{"formula": "SnGe", "sg": "R3m, rhombohedral", "xc": "DFT-PBEsol", "lattice constant a [Å]": 4.312, "lattice constant c [Å]": 53.67, "density [g/cm³]": 5.514, "mean distance to the nearest neighbour [Å]": 2.604, "shortest distance from Sn to its first shell of neighbours [Å]": 2.645, "longest distance from Sn to its first shell of neighbours [Å]": 2.822}
{"formula": "ScTaO4", "sg": "I-4m2, tetragonal", "xc": "DFT-PBEsol", "lattice constant a [Å]": 3.925, "lattice constant c [Å]": 10.22, "density [g/cm³]": 6.117, "mean distance to the nearest neighbour [Å]": 1.991}
{"formula": "Al2PAs", "sg": "P3m1", "xc": "DFT-PBEsol", "lattice constant a [Å]": 3.934, "lattice constant c [Å]": 6.464, "density [g/cm³]": 3.065, "mean distance to the nearest neighbour [Å]": 2.395}
{"formula": "CdZn2Te3", "sg": "P6_3mc, hexagonal", "xc": "DFT-PBEsol", "lattice constant a [Å]": 4.370, "lattice constant c [Å]": 21.71, "density [g/cm³]": 5.789, "mean distance to the nearest neighbour [Å]": 2.658}